Simulation summary

With HSE, we obtain for Sr on La's site next to interstitial H in hexagonal La2O3 (P-3m1) (charge -1, spin 1/2, about Cs symmetry, nucleus: La with 7 O at 2.35 to 2.74 Å, 4.84 Å from the atom with the most spin, mean of 2 alike) (remark: this charge is never the stable one; the isotropic part lacks core polarization) a ¹³⁹La A-tensor principal component (smallest in magnitude) of 16.3 MHz, a principal ¹³⁹La hyperfine coupling of second-largest magnitude of 16.3 MHz and an eigenvalue of the ¹³⁹La hyperfine interaction tensor with the largest absolute value of 25.7 MHz.